Computed values

optB86b-vdW on r2SCAN geometries predicts that dissolved Pd in MoSi2 (I4/mmm) (rich limits set by the pure elements or spontaneous vacancies, ignoring other compounds) (remark: the same calculation in r2SCAN missed its lab check; may not be converged with the cell's size; this route is in doubt) has a Q (V_Mo mechanism, equilibrium, Mo-rich, from the most stable site) of 9.96 eV, an activation energy for Si-vacancy-mediated diffusion at equilibrium under Mo-rich conditions, referenced to the most stable site of 2.36 eV, an activation energy for Mo-vacancy-mediated diffusion at equilibrium under Si-rich conditions, referenced to the most stable site of 7.87 eV and a Q (V_Si mechanism, equilibrium, Si-rich, from the most stable site) of 4.39 eV.

RPBE on r2SCAN geometries predicts that dissolved Os in Mo₃Si (Pm3̄n) (chemical potentials bounded by the elemental phases or spontaneous vacancy formation, competing compounds not considered) (remark: the same calculation in r2SCAN missed its lab check; this route is in doubt) has a Q (V_Mo mechanism, equilibrium, Mo-rich, from the most stable site) of 4.75 eV and an activation energy for Mo-vacancy-mediated diffusion at equilibrium under Si-rich conditions, referenced to the most stable site of 3.95 eV.